[r2SCAN+rVV10] silanol-terminated SiO2 (α-cristobalite, (101) face) with 4.9 single ≡Si–OH sites per nm², N atom (in C3H10HfNO2; bonded to 2 C and Hf) of the adsorbed product of the step O-Hf(NEtMe)2(OH)* + H2O → O-Hf(NEtMe)(OH)2* + HNEtMe (earlier: Hf(NEtMe)4 binds at O-H and loses NEtMe as HNEtMe, then H2O replaces the grafted group's NEtMe with OH, releasing HNEtMe), coverage 0.61 per nm² (remark: the product may have lower forms): nitrogen–carbon bond length = 1.46 Å, nitrogen–hafnium bond length = 2.00 Å, height z (z = 0 at the top heavy atom of the adsorbate-free surface) = 2.7 Å
[rev-vdW-DF2] TiI4 adsorbed on bare Cu(111), coverage 1.14 per nm², intact (remark: the same calculation in r2SCAN+rVV10 missed its lab check): binding energy to the surface (negative if bound) = -2.38 eV
[r2SCAN meta-GGA] (50-52) twin in WC-type MoP (remark: a lower structure may exist; may depend on the cell's size): distance from the centre of the largest interstitial void to the nearest atomic nucleus = 2.28 Å
[RPBE] interstitial N at the coincidence interface of Al3Sc(111) with Si-terminated 3C-SiC(111), one solute atom per 1.16 nm², matched at 4:13 surface cells, rotated by 13.9°, SiC strained by 4.1% and 4.1% (remark: the same calculation in r2SCAN missed its lab check; an idealized interface, with no sites tried inside the SiC; the conductor would break within itself first; includes a transfer of charge that parted faces wouldn't have): ΔW_sep per solute atom (Rice-Wang), solute on the SiC fracture surface, negative for embrittlement = 1.00 eV
[LAK on r2SCAN geometries] In-Ga-Zn oxide (amorphous, 2:3:1 metal atomic ratio), Ga atom (bonded to 5 O; 3.91 Å from the defect) at an O vacancy (charge 0; the missing O was bonded to 1 In, 1 Ga and 1 Zn; nearest metals Ga at 1.4 Å, Zn at 2.0 Å, In at 2.0 Å, In at 3.3 Å and Zn at 3.4 Å) (remark: such values missed their lab check; a learned potential made the glass): ⁷¹Ga QCC (C_Q) = -9.1 MHz
[rev-vdW-DF2] Mo(CO)2 adsorbed on the Mo (321) facet (remark: this method missed its lab check): E_form using solid Mo and CH4, H2O and H2 gases as references = 1.08 eV
[rev-vdW-DF2] bond scission of adsorbed CCH2CH2CCCH2CHC that gives CCH2CH2CCCHCHC* and H* on ruthenium (0001): stretched C-H bond length in the TS geometry (bond breaking) = 1.55 Å, magnitude of the TS imaginary frequency with the slab atoms held fixed = 898 1/cm, net charge on the adsorbate at the saddle point (Bader partitioning) = -1.53 e, ZPE difference between transition state and initial state = -0.21 eV
[r2SCAN with a full core hole] amorphous In-Ga-Zn oxide (In:Ga:Zn = 1:3:2), O atom (neighbours Ga at 1.81 Å (which has 4 O), Zn at 2.01 Å (4 O), In at 2.17 Å (6 O)), defect-free, quenched sample 1, 1 eV broadening, energy scale calibrated to ZnO's measured peak (remark: such values missed their lab check; a learned potential made the glass): photon energy at which the O K-edge absorption cross section first reaches 0.25 Mb = 531.35 eV, intensity-weighted mean energy of the O K-edge absorption (528–548 eV) = 538.78 eV, energy position of peak 1 of 4 in the O K-edge X-ray absorption near-edge structure = 532.9 eV, E_peak (O K-edge XAS, 2nd of 4 peaks) = 536.0 eV, O K-edge XANES peak position (peak 3 of 4) = 540.3 eV, location of the 4th of 4 maxima in the O K-edge absorption cross-section = 543.2 eV
[r2SCAN-D4//PBE0-D3(BJ)] gaseous RuI (remark: spin-orbit coupling is treated only roughly): ΔE(BS doublet − quartet) = 60.8 kJ mol⁻¹
[rev-vdW-DF2] Re_W substitutional impurity in unsupported Janus monolayer WSSe with 2H structure (remark: not checked against measurements): ΔH_f(q = 0) vs hcp Re and bcc W = 1.70 eV
[LAK on r2SCAN geometries] In-Ga-Zn oxide (amorphous, 4:1:1 metal atomic ratio), Ga atom (bonded to 5 O; 2.70 Å from the defect) at interstitial H (charge +1; as a hydroxyl; nearest metals In at 2.7 Å, Ga at 2.7 Å, In at 2.7 Å, In at 2.8 Å and In at 2.9 Å) (remark: such values missed their lab check; a learned potential made the glass): ⁷¹Ga QCC (C_Q) = -15.7 MHz
[DFT (PBEsol)] Rh2Si in Pnma, random vacancies on the Si sublattice, 6.2 per 100 lattice sites, or 19% of the Si sites (remark: the perfect host distorts too): rms displacement u_rms of atoms from their lattice sites = 0.10 Å, largest principal strain against the perfect crystal at equal volume (in any cell, uncertain by up to 2 points) = 1.0 %